SnBi3As6 in R3m by r²SCAN+rVV10 → magnetization M 0.00 Bohr magnetons per atom
tetragonal CaNiSn₃ in #107 by DFT (r2SCAN) → magnetization M 0.00 Bohr magnetons per atom
monoclinic Pb₄Zr₃TiO₁₂ in #6 by r²SCANh → magnetization M 0.00 Bohr magnetons per atom
orthorhombic Na₃CaFe₂(PO₄)₃ in #63 by r²SCAN+U → magnetization M 0.00 Bohr magnetons per atom
monoclinic LuBi₃O₆ in #13 by DFT (r2SCAN) → magnetization M 0.00 Bohr magnetons per atom
orthorhombic Na₂TlW₂Mo₂O₁₂ in #51 by DFT (r2SCAN) → magnetization M 0.00 Bohr magnetons per atom
cubic La₃BiO in #221 by r²SCAN+rVV10 → magnetization M 0.00 Bohr magnetons per atom
monoclinic InSbS in #12 by r²SCAN+rVV10 → magnetization M 0.00 Bohr magnetons per atom
tetragonal Li₄Cu₂NbVS₈ in #115 by hybrid DFT (HSE06) → magnetization M 0.00 Bohr magnetons per atom
tetragonal Ag₂BeSiSe₄ in #82 by revTPSS → magnetization M 0.00 Bohr magnetons per atom
Hf3TiB2C3 in P3m1 by DFT (r2SCAN) → magnetization M 0.00 Bohr magnetons per atom
La2C2N in I41/amd by DFT (r2SCAN) → magnetization M 0.00 Bohr magnetons per atom
tetragonal In₄SbP₃ in #115 by r²SCAN+rVV10 → magnetization M 0.00 Bohr magnetons per atom
cubic ZnSc₂S₄ in #227 by DFT (r2SCAN) → magnetization M 0.00 Bohr magnetons per atom
MgNiO2 in R-3m by r²SCAN+U → magnetization M 0.00 Bohr magnetons per atom
tetragonal Mg₃HgS₄ in #115 by DFT (r2SCAN) → magnetization M 0.00 Bohr magnetons per atom
orthorhombic Be₂Ge₃O₈ in #31 by DFT (r2SCAN) → magnetization M 0.00 Bohr magnetons per atom
Ca3AuN in R-3c by DFT (r2SCAN) → magnetization M 0.00 Bohr magnetons per atom
rhombohedral GaGeSiP in #160 by DFT (r2SCAN) → magnetization M 0.00 Bohr magnetons per atom
CsRbCa2H6 in Fm-3m by DFT (r2SCAN) → magnetization M 0.00 Bohr magnetons per atom
Ba3Bi3TaO12 in R-3m by DFT (r2SCAN) → magnetization M 0.00 Bohr magnetons per atom
trigonal W₂MoS₆ in #156 by r²SCAN+rVV10 → magnetization M 0.00 Bohr magnetons per atom
chalcopyrite CdGeAs₂ in #122 by r²SCAN+rVV10 → magnetization M 0.00 Bohr magnetons per atom
rhombohedral YBe₃O₃F₃ in #146 by DFT (r2SCAN) → magnetization M 0.00 Bohr magnetons per atom
trigonal Mg₂PbBi₂ in #164 by r²SCAN+rVV10 → magnetization M 0.00 Bohr magnetons per atom
GeS in R-3m by r²SCAN+rVV10 → magnetization M 0.00 Bohr magnetons per atom
tetragonal ScMgAl₂ in #139 by r²SCAN+rVV10 → magnetization M 0.00 Bohr magnetons per atom
rhombohedral La₂GaAlO₆ in #148 by DFT (r2SCAN) → magnetization M 0.00 Bohr magnetons per atom
cubic CdIn₆Sb₄Se₄ in #216 by r²SCAN+rVV10 → magnetization M 0.00 Bohr magnetons per atom
orthorhombic LiMg₄Pd₄GeSb₃ in #25 by r²SCAN+rVV10 → magnetization M 0.00 Bohr magnetons per atom
monoclinic Cu₂HgSiTe₂Se₂ in #5 by r²SCAN+rVV10 → magnetization M 0.00 Bohr magnetons per atom
cubic La₇Po₈ in #225 by r²SCAN+rVV10 → magnetization M 0.00 Bohr magnetons per atom